Relaxed structures from a DFT study of an As vacancy near the interface of Al2O3 on Ga-terminated GaAs(001)

They can include metastable forms and reference structures, such as a clean host or a free molecule. Learned potentials proposed many of the starting structures, and made any amorphous part.

A periodic cell (Al56As47Ga56H2O95, charge +1), relaxed in r2SCAN:
256
Lattice="11.3358 0 0 0 11.3358 0 -0.0466 0.1965 31.2178" pbc="T T T"
Ga 8.658 8.7 0.158
Ga 2.586 8.821 0.238
Ga 8.166 2.744 0.256
O 1.721 4.083 0.275
Ga 5.796 5.495 0.31
Ga 0.13 11.25 0.305
Ga 5.277 0.472 0.494
Ga 2.863 2.9 0.989
As 9.813 4.296 1.374
As 1.261 7.154 1.466
As 7.057 7.264 1.47
As 4.106 10.059 1.705
As 9.89 10.062 1.73
As 1.33 1.329 1.906
As 6.969 1.466 1.874
As 4.369 4.447 1.943
Ga 8.454 5.744 2.892
Ga 11.218 2.968 2.964
Ga 2.689 5.843 3.012
Ga 11.292 8.537 3.028
Ga 5.607 8.6 2.982
Ga 8.449 0.047 3.18
Ga 5.7 2.973 3.311
Ga 2.779 11.347 3.282
As 1.323 4.349 4.425
As 9.843 7.129 4.42
As 4.157 7.224 4.44
As 9.845 1.565 4.486
As 7.131 4.44 4.549
As 6.997 9.957 4.506
As 4.197 1.514 4.588
As 1.314 9.923 4.564
Ga 5.618 0.075 5.937
Ga 11.253 0.101 5.879
Ga 2.73 2.949 5.902
Ga 8.47 2.956 5.937
Ga 5.58 5.801 5.861
Ga 11.261 5.751 5.861
Ga 8.441 8.54 5.875
Ga 2.776 8.571 5.939
As 1.33 1.504 7.32
As 7.033 1.521 7.317
As 4.177 4.367 7.294
As 9.874 4.358 7.34
As 1.342 7.151 7.317
As 6.994 7.18 7.319
As 4.179 10.009 7.335
As 9.851 9.998 7.291
Ga 2.753 0.08 8.726
Ga 8.455 0.094 8.695
Ga 5.58 2.923 8.699
Ga 11.266 2.928 8.731
Ga 2.766 5.761 8.724
Ga 8.416 5.759 8.712
Ga 5.591 8.602 8.733
Ga 11.278 8.596 8.718
As 4.174 1.496 10.127
As 9.844 1.501 10.148
As 1.35 4.341 10.122
As 6.988 4.344 10.129
As 9.834 7.181 10.119
As 7.036 10.028 10.11
As 4.155 7.209 10.152
As 1.368 9.988 10.182
Ga 5.612 0.072 11.506
Ga 11.291 0.106 11.543
Ga 2.732 2.898 11.509
Ga 8.418 2.942 11.529
Ga 5.565 5.781 11.519
Ga 11.268 5.772 11.507
Ga 8.409 8.595 11.513
Ga 2.772 8.575 11.661
As 9.894 4.317 12.92
As 4.082 4.379 12.872
As 7.013 7.181 12.926
As 1.344 1.519 12.986
As 6.925 1.551 12.973
As 1.27 7.139 13.023
As 4.287 10.034 13.026
As 9.882 9.957 12.956
Ga 8.69 0.355 14.07
Ga 5.488 3.077 14.316
Ga 8.542 5.803 14.263
Ga 2.827 0.133 14.353
Ga 11.296 2.981 14.426
Ga 2.565 5.56 14.402
Ga 5.601 8.52 14.461
Ga 11.282 8.605 14.505
As 6.998 4.482 15.584
As 4.043 7.011 15.635
As 9.853 1.47 15.825
As 3.906 1.868 15.778
As 1.609 9.952 15.763
As 9.647 7.304 15.882
As 1.046 4.463 16.017
Ga 7.322 8.289 16.354
Ga 8.2 2.916 16.895
Ga 0.194 11.43 16.996
Ga 5.569 5.814 17.056
Ga 5.429 0.93 17.256
Ga 2.849 8.267 17.306
Ga 2.097 2.855 17.599
Ga 10.989 6.481 17.805
O 6.503 7.355 17.762
O 6.915 1.837 17.87
O 1.143 7.723 17.918
H 4.925 4.878 18.111
O 1.177 1.283 18.165
O 8.633 3.651 18.488
O 11.049 10.45 18.472
O 4.701 11.288 18.543
O 4.133 8.455 18.66
O 11.183 5.002 18.893
O 2.738 3.776 19.108
O 10.213 7.662 19.088
Al 0.358 8.877 19.071
O 1.945 9.994 19.404
Al 5.95 7.759 19.496
Al 0.936 0.131 19.62
Al 7.443 2.413 19.56
Al 9.909 3.881 19.743
Al 3.527 9.518 19.943
Al 5.207 0.47 20.097
Al 4.338 3.684 20.137
O 6.25 3.765 20.069
Al 1.237 4.74 20.083
O 7.531 6.977 20.134
O 6.912 0.654 20.286
O 5.205 6.294 20.308
O 9.002 2.348 20.419
O 0.238 3.134 20.359
O 1.937 6.472 20.355
Al 9.114 7.597 20.487
O 6.109 9.3 20.475
O 4.382 1.977 20.673
Al 7.01 5.368 20.728
O 10.845 11.348 20.813
O 8.972 4.981 20.865
O 0.271 8.728 20.869
O 1.804 0.965 21.018
O 8.855 9.311 20.99
Al 3.591 6.539 21.057
O 4.128 10.827 21.138
Al 7.422 10.412 21.207
O 3.435 4.631 21.328
O 3.737 8.336 21.254
Al 9.692 1.169 21.417
Al 0.637 7.06 21.513
Al 0.868 2.278 21.734
O 0.304 5.245 21.659
Al 10.446 9.825 21.651
Al 3.357 1.057 21.814
O 9.992 7.142 22.065
O 8.582 0.166 22.24
Al 5.032 9.22 22.24
Al 9.956 5.266 22.401
O 6.746 5.242 22.495
O 10.745 1.869 22.67
O 2.171 2.804 22.828
O 6.479 10.297 22.824
O 3.584 6.469 22.972
Al 3.085 4.481 23.084
O 1.099 7.601 23.141
O 6.046 7.849 23.054
O 6.684 2.104 23.239
O 9.008 3.861 23.31
O 4.012 0.806 23.434
Al 5.425 6.162 23.388
O 10.755 9.695 23.398
Al 7.211 3.811 23.474
O 3.744 9.371 23.632
O 4.715 4.317 23.706
Al 7.654 0.332 23.762
Al 2.708 7.859 23.837
Al 10.681 7.603 23.869
O 10.628 5.805 24.039
Al 9.83 2.493 24.053
Al 7.146 8.844 24.11
O 1.519 0.705 24.265
Al 5.342 1.629 24.263
Al 0.402 10.694 24.512
Al 3.098 10.867 24.484
Al 1.562 2.598 24.634
O 2.08 4.451 24.591
O 8.241 10.184 24.582
O 8.796 7.809 24.689
O 8.759 1.39 24.844
O 11.177 3.098 24.986
O 5.326 6.27 25.135
O 1.771 9.718 25.078
O 6.419 0.492 25.199
O 6.875 4.215 25.152
Al 10.908 4.818 25.423
Al 5.071 4.429 25.497
O 2.38 7.19 25.532
Al 9.502 9.397 25.499
O 4.721 2.62 25.557
O 11.034 8.152 25.615
O 6.123 8.948 25.64
O 10.614 10.797 25.848
O 3.996 11.385 25.953
Al 2.281 5.463 26.055
Al 1.354 8.461 26.264
Al 7.794 1.155 26.421
O 2.047 2.299 26.389
O 9.43 5.135 26.354
Al 5.883 7.334 26.384
Al 5.659 10.521 26.38
Al 9 7.114 26.514
Al 3.719 1.715 26.624
Al 7.654 4.578 26.709
O 3.773 4.84 26.695
O 0.658 5.24 26.764
O 7.38 6.512 26.84
O 7.948 2.785 27.044
O 8.896 8.923 27.1
O 4.628 7.231 27.611
Al 10.548 11.093 27.575
O 6.692 11.496 27.611
O 9.084 0.69 27.821
Al 0.88 2.301 27.788
O 6.069 4.53 27.769
O 2.101 9.009 27.794
O 4.844 9.834 27.863
O 0.716 0.557 28.037
O 10.694 3.162 28.005
O 9.967 6.922 28.017
Al 10.42 5.178 28.111
O 4.364 1.672 28.239
Al 4.517 5.537 28.283
Al 9.035 2.648 28.436
Al 3.763 8.534 28.415
O 11.019 9.705 28.53
O 8.647 4.511 28.756
Al 9.668 8.553 28.771
Al 4.838 11.307 28.788
Al 1.433 10.354 28.929
O 1.875 2.84 29.139
O 3.058 5.383 29.169
Al 7.705 11.457 29.217
Al 6.967 4.852 29.274
O 3.034 11.286 29.314
Al 3.147 1.716 29.55
O 0.114 5.348 29.596
O 5.708 6.03 29.72
O 8.429 9.841 29.713
Al 1.724 4.575 29.816
O 8.296 1.849 29.886
O 3.558 8.474 30.1
O 6.024 11.449 30.094
H 10.776 0.953 30.389
O 9.788 7.73 30.482
O 1.182 10.137 30.715
O 6.9 4.213 30.912
O 3.95 1.972 31.073
Ga 10.86 6.267 31.137

A periodic cell (Al56As47Ga56H2O95, charge +3), relaxed in r2SCAN:
256
Lattice="11.3358 0 0 0 11.3358 0 -0.0466 0.1965 31.2178" pbc="T T T"
Ga 8.67 8.728 0.184
Ga 2.576 8.835 0.239
Ga 8.161 2.76 0.262
O 1.733 4.112 0.284
Ga 5.791 5.532 0.336
Ga 0.14 11.268 0.326
Ga 5.271 0.49 0.491
Ga 2.88 2.927 0.989
As 9.83 4.3 1.393
As 1.281 7.157 1.485
As 7.084 7.281 1.502
As 4.123 10.062 1.711
As 9.921 10.071 1.765
As 1.365 1.342 1.924
As 6.985 1.463 1.884
As 4.391 4.454 1.976
Ga 8.489 5.754 2.914
Ga 11.251 2.981 2.985
Ga 2.722 5.858 3.045
Ga 5.643 8.622 3.009
Ga -0.001 8.545 3.057
Ga 8.484 0.064 3.207
Ga 2.822 0.023 3.298
Ga 5.739 2.98 3.331
As 9.898 7.127 4.449
As 9.901 1.569 4.522
As 1.375 4.347 4.456
As 4.22 7.224 4.478
As 7.052 9.964 4.544
As 4.257 1.507 4.615
As 7.186 4.436 4.576
As 1.378 9.925 4.593
Ga 11.324 0.105 5.919
Ga 2.796 2.947 5.934
Ga -0.01 5.757 5.899
Ga 5.657 5.804 5.909
Ga 8.515 8.546 5.909
Ga 5.69 0.089 5.984
Ga 8.537 2.971 5.979
Ga 2.854 8.586 5.98
As 4.269 4.337 7.333
As 1.434 7.142 7.348
As 9.943 9.987 7.332
As 1.425 1.491 7.367
As 7.122 1.527 7.369
As 9.963 4.356 7.389
As 7.1 7.171 7.367
As 4.274 10.007 7.39
Ga 8.559 0.099 8.736
Ga 2.863 0.088 8.799
Ga 0.02 2.916 8.781
Ga 5.684 2.925 8.781
Ga 2.856 5.736 8.751
Ga 8.535 5.77 8.784
Ga 0.059 8.597 8.765
Ga 5.705 8.601 8.781
As 4.297 1.478 10.234
As 9.973 1.472 10.197
As 1.462 4.317 10.175
As 7.117 4.349 10.203
As 4.269 7.165 10.165
As 10 7.173 10.2
As 1.493 9.977 10.248
As 7.162 10.024 10.154
Ga 0.077 0.09 11.635
Ga 5.798 0.072 11.62
Ga 2.836 2.899 11.601
Ga 8.534 2.896 11.578
Ga 0.104 5.757 11.613
Ga 5.673 5.779 11.582
Ga 8.635 8.687 11.556
Ga 2.893 8.505 11.67
As 10.018 4.294 12.942
As 7.207 7.226 12.905
As 4.231 4.369 12.981
As 1.508 1.475 13.079
As 7.148 1.51 13.05
As 4.428 9.889 13.058
As 10.024 10.01 13.06
As 1.502 7.111 13.166
Ga 5.605 2.93 14.347
Ga 8.585 5.716 14.279
Ga 3.018 11.371 14.441
Ga 0.068 2.966 14.459
Ga 0.019 8.549 14.525
Ga 8.546 11.399 14.468
Ga 2.81 5.538 14.582
As 5.952 8.528 14.578
As 6.913 4.554 15.588
As 9.939 1.579 15.813
As 1.636 9.92 15.802
As 4.228 1.573 15.861
H 3.96 6.249 15.9
As 9.858 7.071 15.851
Ga 7.321 10.063 16.045
As 1.408 4.261 16.087
Ga 5.593 6.579 16.251
Ga 8.233 3.005 16.901
Ga 0.263 0.21 16.998
Ga 5.897 0.411 17.285
Ga 0.145 6.015 17.399
Ga 8.125 8.147 17.434
Ga 2.597 2.552 17.591
O 7.027 1.849 17.85
O 6.48 7.189 17.788
Ga 2.424 8.809 17.898
O 0.827 7.737 17.983
O 1.361 1.209 18.209
O 11.178 10.413 18.434
O 8.697 3.79 18.459
O 4.158 8.406 18.458
O 3.461 3.684 18.666
O 4.721 11.365 18.679
O 9.355 7.96 18.899
Al 10.98 8.729 18.882
O 11.219 5.153 18.999
O 2.328 10.043 19.333
Al 5.688 7.582 19.445
Al 7.511 2.453 19.493
Al 1.074 11.314 19.628
Al 9.979 3.917 19.708
Al 4.139 9.789 19.725
O 6.352 3.784 20.048
Al 4.404 4.002 20.102
O 4.784 6.003 20.102
O 6.06 9.363 20.109
Al 5.153 0.859 20.153
O 6.875 0.8 20.272
O 9.099 2.351 20.296
Al 1.178 4.892 20.344
O 7.222 6.897 20.293
O 0.325 3.237 20.386
O 1.752 6.689 20.369
Al 8.756 7.676 20.608
O 11.223 8.679 20.642
Al 7.186 5.199 20.778
O 10.824 11.321 20.766
O 4.334 2.251 20.855
O 8.991 4.962 20.873
O 1.805 0.902 21.04
Al 3.395 6.711 20.991
O 3.963 8.413 21.044
O 8.633 9.365 21.089
Al 7.237 10.495 21.113
O 2.9 4.609 21.158
O 4.27 11.003 21.181
Al 9.672 1.167 21.361
Al 0.436 7.172 21.498
Al 10.264 9.873 21.638
Al 0.849 2.23 21.705
O 0.193 5.367 21.764
Al 3.334 1.161 21.876
O 9.777 7.171 22.074
O 8.512 0.229 22.19
Al 4.896 9.292 22.323
O 6.695 5.222 22.487
Al 9.862 5.303 22.467
O 10.696 1.888 22.619
O 2.113 2.751 22.846
O 3.442 6.557 22.844
O 6.392 10.309 22.755
Al 2.888 4.486 22.988
O 5.963 7.88 23.005
O 0.941 7.719 23.093
O 6.597 2.099 23.238
O 8.929 3.87 23.315
Al 5.313 6.192 23.292
O 10.664 9.732 23.352
O 3.922 0.785 23.485
Al 7.135 3.793 23.49
O 4.556 4.396 23.533
O 3.583 9.379 23.59
Al 7.602 0.359 23.732
Al 2.547 7.881 23.836
Al 10.54 7.654 23.904
Al 9.778 2.489 24.02
O 10.519 5.859 24.079
Al 7.085 8.847 24.077
O 1.412 0.711 24.301
Al 5.268 1.593 24.273
O 8.167 10.196 24.539
Al 0.294 10.694 24.514
Al 2.981 10.891 24.511
Al 1.483 2.602 24.648
O 1.989 4.473 24.557
O 8.7 7.832 24.691
O 8.695 1.404 24.821
O 11.098 3.124 24.962
O 5.184 6.298 25.037
O 6.709 4.213 25.134
O 1.672 9.72 25.085
O 6.362 0.495 25.196
Al 4.897 4.46 25.352
Al 10.793 4.83 25.444
O 4.57 2.655 25.46
O 2.251 7.192 25.503
Al 9.381 9.418 25.546
O 10.932 8.2 25.624
O 6.029 8.959 25.586
O 10.506 10.812 25.851
Al 2.188 5.464 26.048
O 3.927 11.397 25.96
Al 5.764 7.335 26.312
Al 1.256 8.474 26.288
Al 7.742 1.165 26.421
O 1.972 2.33 26.399
O 9.309 5.138 26.361
Al 5.599 10.524 26.377
Al 8.88 7.103 26.538
Al 3.65 1.744 26.612
O 3.712 4.861 26.648
Al 7.513 4.573 26.688
O 0.566 5.254 26.759
O 7.248 6.501 26.77
O 7.885 2.801 27.03
O 8.777 8.911 27.124
O 4.559 7.226 27.582
Al 10.498 11.115 27.582
O 6.643 11.497 27.602
O 9.027 0.706 27.818
Al 0.825 2.313 27.812
O 6.022 4.52 27.829
O 2.052 9.011 27.795
O 4.796 9.835 27.855
O 0.668 0.565 28.041
O 10.637 3.172 28.005
O 9.864 6.92 28.029
Al 10.339 5.179 28.146
O 4.319 1.69 28.216
Al 4.485 5.534 28.273
Al 8.972 2.669 28.434
Al 3.718 8.533 28.41
O 10.968 9.703 28.502
O 8.613 4.509 28.806
Al 9.609 8.563 28.783
Al 4.797 11.318 28.775
Al 1.394 10.362 28.928
O 3.011 5.381 29.129
O 1.829 2.844 29.157
Al 7.664 11.468 29.221
Al 6.931 4.86 29.314
O 2.997 11.304 29.31
Al 3.121 1.733 29.549
O 0.078 5.361 29.604
O 5.671 6.05 29.745
O 8.407 9.86 29.737
Al 1.691 4.587 29.819
O 8.254 1.86 29.889
O 3.532 8.481 30.096
O 5.986 11.462 30.082
H 10.767 0.982 30.429
O 9.784 7.752 30.497
O 1.155 10.137 30.715
O 6.889 4.241 30.959
O 3.945 1.989 31.065
Ga 10.85 6.287 31.151

A periodic cell (Al56As47Ga56H2O95, charge +3), relaxed in r2SCAN:
256
Lattice="11.3358 0 0 0 11.3358 0 -0.0466 0.1965 31.2178" pbc="T T T"
Ga 8.161 2.735 0.249
Ga 8.656 8.706 0.151
Ga 2.573 8.83 0.23
O 1.714 4.09 0.279
Ga 5.786 5.508 0.322
Ga 0.123 11.26 0.308
Ga 5.267 0.474 0.471
Ga 2.857 2.899 0.976
As 9.807 4.296 1.382
As 1.249 7.164 1.475
As 7.049 7.279 1.488
As 4.091 10.07 1.708
As 9.878 10.07 1.742
As 1.324 1.338 1.919
As 6.951 1.469 1.877
As 4.351 4.451 1.954
Ga 8.444 5.75 2.904
Ga 11.207 2.979 2.986
Ga 2.674 5.854 3.032
Ga 11.28 8.544 3.045
Ga 5.594 8.616 2.999
Ga 8.432 0.057 3.197
Ga 5.683 2.973 3.323
Ga 2.772 11.353 3.298
As 9.82 7.144 4.441
As 9.818 1.588 4.511
As 1.295 4.373 4.451
As 4.131 7.251 4.464
As 6.963 9.982 4.535
As 4.17 1.532 4.613
As 7.105 4.456 4.56
As 1.293 9.944 4.582
Ga 11.226 0.118 5.916
Ga 2.698 2.967 5.942
Ga 5.563 5.827 5.894
Ga 11.234 5.769 5.914
Ga 8.414 8.557 5.91
Ga 5.584 0.093 5.992
Ga 8.443 2.982 5.981
Ga 2.753 8.595 5.986
As 4.144 4.402 7.311
As 9.806 10.025 7.316
As 1.284 1.534 7.358
As 6.997 1.554 7.355
As 9.831 4.397 7.395
As 1.295 7.195 7.36
As 6.96 7.213 7.359
As 4.121 10.049 7.399
Ga 2.683 0.12 8.823
Ga 8.418 0.118 8.755
Ga 11.213 2.933 8.805
Ga 5.542 2.966 8.751
Ga 2.739 5.791 8.765
Ga 8.39 5.815 8.804
Ga 5.559 8.635 8.798
Ga 11.219 8.632 8.787
As 1.299 4.388 10.145
As 9.789 1.51 10.223
As 4.129 1.555 10.176
As 6.964 4.37 10.175
As 4.099 7.251 10.194
As 9.774 7.271 10.226
As 6.997 10.068 10.164
As 1.222 10.068 10.269
Ga 5.604 0.153 11.572
Ga 8.349 2.913 11.627
Ga 2.672 2.952 11.574
Ga 5.552 5.814 11.558
Ga 11.236 5.81 11.564
Ga 2.652 8.628 11.665
Ga 8.41 8.756 11.682
Ga 11.122 0.114 11.786
As 9.855 4.334 12.916
As 4.054 4.448 12.895
As 7 7.241 12.978
As 4.164 10.11 12.984
As 1.31 1.562 13.058
As 6.895 1.565 13.075
As 1.201 7.211 13.082
As 9.594 10.166 13.326
Ga 5.214 8.312 14.208
Ga 5.369 3.025 14.337
Ga 8.502 5.784 14.283
Ga 2.689 5.753 14.432
Ga 2.842 0.223 14.472
Ga 11.235 3.006 14.464
Ga 11.181 8.704 14.564
Ga 8.008 0.285 14.944
As 6.926 4.471 15.5
As 1.536 10.016 15.779
As 1.41 4.276 15.924
As 9.826 7.011 15.899
As 3.969 7.205 15.909
As 4.106 1.725 15.957
As 9.831 1.671 15.959
Ga 6.16 0.629 16.912
Ga 0.152 0.195 17.02
Ga 8.285 3.257 17.032
Ga 5.551 5.744 17.022
Ga 0.31 5.963 17.279
Ga 2.376 2.698 17.644
Ga 2.652 8.643 17.682
O 7.11 2.078 17.935
Ga 8.546 6.499 17.921
O 0.979 7.666 17.892
H 4.922 4.655 17.97
O 6.714 6.902 17.986
O 1.288 1.205 18.2
O 8.862 4.577 18.283
O 5.114 11.266 18.251
O 11.18 10.306 18.419
O 4.326 8.307 18.657
O 0.06 5.105 18.901
Al 11.139 8.596 18.858
O 2.817 3.896 18.998
O 9.625 7.582 19.064
O 2.367 9.958 19.185
Al 5.87 7.536 19.524
Al 1.117 11.261 19.558
Al 7.372 2.309 19.674
Al 10.092 4.048 19.67
Al 5.17 0.677 19.781
Al 3.962 9.527 19.901
O 9.112 2.41 20.018
O 6.43 3.777 20.134
Al 4.401 4.026 20.051
Al 1.43 4.762 20.142
O 4.958 6.014 20.22
O 6.857 0.696 20.266
O 1.936 6.607 20.31
O 0.336 3.187 20.352
O 7.4 6.866 20.41
O 6.071 9.21 20.444
O 4.386 2.164 20.466
O 0.058 8.656 20.635
Al 8.928 7.644 20.727
O 10.877 11.355 20.677
O 9.09 4.918 20.929
Al 7.27 5.174 20.888
O 4.266 10.994 20.912
O 1.872 0.87 20.989
Al 3.508 6.605 21.091
O 8.775 9.369 21.057
Al 9.726 1.244 21.201
Al 7.326 10.463 21.167
O 3.133 4.629 21.282
O 3.85 8.365 21.254
Al 0.636 7.106 21.438
O 0.333 5.322 21.643
Al 10.425 9.888 21.573
Al 3.481 1.117 21.666
Al 0.923 2.209 21.667
O 8.565 0.316 22.1
O 9.926 7.144 22.147
Al 5.123 9.141 22.31
O 10.73 1.89 22.533
Al 10.051 5.25 22.461
O 6.796 5.19 22.578
O 2.148 2.778 22.821
O 6.492 10.309 22.789
O 3.575 6.51 22.954
Al 3.001 4.461 23.061
O 1.096 7.68 23.052
O 6.123 7.802 23.072
O 6.696 2.103 23.237
O 4.039 0.801 23.322
O 9.045 3.855 23.347
O 10.807 9.76 23.286
Al 5.414 6.127 23.383
Al 7.258 3.771 23.558
O 4.66 4.349 23.631
O 3.802 9.371 23.608
Al 7.7 0.321 23.701
Al 2.688 7.905 23.834
Al 10.711 7.593 23.861
Al 9.868 2.433 23.986
O 10.707 5.8 24.07
Al 7.225 8.777 24.143
Al 5.349 1.57 24.233
O 1.536 0.692 24.255
Al 3.118 10.885 24.399
O 8.315 10.151 24.485
Al 0.422 10.678 24.472
Al 1.567 2.571 24.618
O 2.062 4.434 24.593
O 8.802 7.774 24.719
O 8.784 1.363 24.807
O 11.18 3.054 24.954
O 1.813 9.679 24.987
O 5.299 6.257 25.124
O 6.459 0.458 25.167
O 6.822 4.192 25.19
Al 5.011 4.414 25.439
Al 10.89 4.763 25.439
O 4.679 2.605 25.472
O 2.351 7.174 25.504
Al 9.525 9.384 25.513
O 11.059 8.202 25.564
O 6.163 8.928 25.633
O 10.646 10.786 25.829
O 4.024 11.39 25.872
Al 2.263 5.449 26.052
Al 1.371 8.48 26.236
O 9.404 5.12 26.348
Al 7.808 1.14 26.397
O 2.041 2.285 26.38
Al 5.862 7.316 26.376
Al 5.668 10.507 26.351
Al 8.965 7.085 26.526
Al 3.714 1.704 26.583
Al 7.619 4.554 26.74
O 3.764 4.823 26.684
O 0.644 5.205 26.772
O 7.348 6.49 26.852
O 7.948 2.765 27.031
O 8.894 8.913 27.095
O 4.611 7.218 27.605
Al 10.561 11.093 27.56
O 6.691 11.484 27.591
O 9.086 0.674 27.804
Al 0.881 2.302 27.781
O 6.06 4.505 27.822
O 2.101 9.028 27.765
O 4.828 9.833 27.824
O 0.718 0.559 28.041
O 10.687 3.155 27.998
O 9.965 6.916 28.006
Al 10.416 5.167 28.11
O 4.359 1.66 28.199
Al 4.518 5.52 28.284
Al 9.029 2.639 28.427
Al 3.754 8.534 28.399
O 11.021 9.703 28.522
O 8.637 4.501 28.756
Al 9.673 8.551 28.765
Al 4.841 11.302 28.759
Al 1.436 10.361 28.924
O 1.874 2.84 29.135
O 3.06 5.374 29.172
Al 7.702 11.45 29.2
Al 6.967 4.862 29.302
O 3.041 11.285 29.308
Al 3.155 1.718 29.523
O 0.106 5.344 29.599
O 5.708 6.049 29.738
O 8.428 9.838 29.71
Al 1.72 4.572 29.813
O 8.29 1.842 29.88
O 3.531 8.486 30.084
O 6.017 11.446 30.077
H 10.761 0.975 30.409
O 9.784 7.729 30.482
O 1.174 10.153 30.716
O 6.907 4.231 30.944
O 3.944 1.979 31.058
Ga 10.854 6.266 31.132
